Calculated properties

PBEsol ΔSCF on r2SCAN+rVV10 geometries predicts that a Sn atom (in C8H25N4Sn; bonded to 4 N, and to 2 O of the surface) of reacted Sn(NMe2)4 (turned into C8H25N4Sn (with H from the slab, on Hf and O)) on ($\bar{1}$11) face of monoclinic-phase HfO$_{2}$ hydroxylated to 2.3 terminal and 2.3 bridging OH nm⁻² with 2.3 coadsorbed H$_{2}$O nm⁻² (coverage 0.76 per nm²) (remark: its lab check passed, but had no case like this; its calibration, in a metal, may not carry over; other products may be lower) has a core-level Sn 3d5/2 binding energy (from the vacuum level of the adsorbate-free surface, calibrated to one measured line) of 491.00 eV.